{"formula": "Y3Pt2Al9", "sg": "Immm", "xc": "r²SCAN", "real relative permittivity (n² − k²) at 633 nm": 1.9, "imaginary part of the dielectric function at 633 nm": 24}
{"formula": "Zr2PdZn", "sg": "P4/mmm", "xc": "r²SCAN", "real relative permittivity (n² − k²) at 633 nm": -6.5, "imaginary part of the dielectric function at 633 nm": 20}
{"formula": "AuNSc2", "sg": "Cmcm, No. 63", "xc": "r²SCAN", "real relative permittivity (n² − k²) at 633 nm": 5.3, "imaginary part of the dielectric function at 633 nm": 9.0}
{"formula": "AgBa4P", "sg": "P4/mmm, No. 123", "xc": "r²SCAN", "real relative permittivity (n² − k²) at 633 nm": 4.0, "imaginary part of the dielectric function at 633 nm": 3.8}